| Formula | Symmetry | Method | Result |
|---|---|---|---|
| LaYNi₂Si₂ | #164 | r2SCAN | elastic constant (C11) 166 GPa; elastic constant (C12) 91.7 GPa; elastic constant (C13) 75.2 GPa; elastic constant (C33) 130 GPa; elastic constant (C44) 44.4 GPa; elastic constant (C14) 5.5 GPa |
| Ca₂AgAu₂ | #71 | r2SCAN | elastic constant (C44) 19.5 GPa; elastic constant (C55) 24.9 GPa; elastic constant (C66) 36.0 GPa |
| Rh4Cu2B3 | Amm2 | r2SCAN | elastic constant (C11) 450 GPa; elastic constant (C12) 161 GPa; elastic constant (C13) 171 GPa; elastic constant (C22) 395 GPa; elastic constant (C23) 182 GPa; elastic constant (C33) 296 GPa |
| C₆H₈N₂O₆ | #2 | r2SCAN+rVV10 | elastic constant (C44) 6.0 GPa; elastic constant (C55) 21.9 GPa; elastic constant (C66) 14.8 GPa; elastic constant (C14) 4.9 GPa; elastic constant (C15) 29.8 GPa; elastic constant (C16) 4.5 GPa |
| Sc2Pt4AlGe | Amm2 | r2SCAN | elastic constant (C44) 93.1 GPa; elastic constant (C55) 60.8 GPa; elastic constant (C66) 74.8 GPa |
| Sc₃IrO₆ | #148 | r2SCAN | elastic constant (C11) 285 GPa; elastic constant (C12) 140 GPa; elastic constant (C13) 166 GPa; elastic constant (C33) 261 GPa; elastic constant (C44) 67.1 GPa; elastic constant (C14) -1.4 GPa |
| Ca₄AuGa₃ | #25 | r2SCAN | elastic constant (C44) 31.4 GPa; elastic constant (C55) 23.4 GPa; elastic constant (C66) 36.7 GPa |
| YBiTe₃ | #160 | r2SCAN+rVV10 | elastic constant (C11) 67.3 GPa; elastic constant (C12) 17.9 GPa; elastic constant (C13) 16.2 GPa; elastic constant (C33) 42.2 GPa; elastic constant (C44) 19.0 GPa; elastic constant (C14) -8.1 GPa |